Calculated properties

According to SOGGA, the neutral point defect V_Se (site 1 of 2) in Y₆GeP₂Se₃ [P1̄] (36-atom cell) has a DOS near EF (about ±0.4 eV) of 0.327 states/eV per atom.
At the rev-vdW-DF2 level, the Zr₄Ag(001) surface [I4/mmm] (10.6 Å film) shows a calculated band-gap energy of 0.00 eV.